Calculated properties

diamond (C), point defect W$_{\mathrm{C}}$, N↑ − N↓ equivalent to 0 μB at q = +2 and 1 μB at q = +1 / HSE06 (remark: such values missed their lab check) / relaxation energy (charge +2, from the geometry of charge +1) 0.91 eV / Huang Rhys factor (charge +2, from the geometry of charge +1) 29 / effective phonon energy (charge +2, along the +2/+1 configuration coordinate) 31 meV / relaxation energy (charge +1, from the geometry of charge +2) 0.86 eV / Huang Rhys factor (charge +1, from the geometry of charge +2) 39 / effective phonon energy (charge +1, along the +2/+1 configuration coordinate) 22 meV